When Ru(CH2CHCH2)(CH2CCH2)* → Ru(CH2CHCH2)* + CH2CCH2* on Ru(0001) is calculated with r2SCAN+rVV10//rev-vdW-DF2 (remark: the same calculation in rev-vdW-DF2 missed its lab check), the activation barrier from the adsorbed reactant is 0.57 eV.
We ran rev-vdW-DF2 on the reaction Ru(CO)2* → Ru(CO)* + CO* on Al-terminated RuAl(100) (remark: this method missed its lab check) and found that its activation barrier from the adsorbed reactant is 2.00 eV.
We ran rev-vdW-DF2 on HCOO* dissociation to HCO* + O* at the (111) surface of rhodium (remark: this method missed its lab check) and found that its activation barrier from the adsorbed reactant is 1.15 eV.
We ran rev-vdW-DF2 on SiHOH* → OH* + SiH* on W(110) (remark: this method missed its lab check) and found that its activation barrier from the adsorbed reactant is 0.70 eV.